1. Cr2Rh9Pd [P4/mmm]: r²SCAN bare plasma frequency ωpl 6.13 eV, rms electron group velocity at EF 4.72 ×10⁵ m/s, figure of merit ρ0λ 6.61 ×10⁻¹⁶ Ω m², minimum unscreened plasma frequency 5.19 eV, ωp,max 6.56 eV, product of resistivity and electron mean free path along the most favourable axis 5.89 ×10⁻¹⁶ Ω m²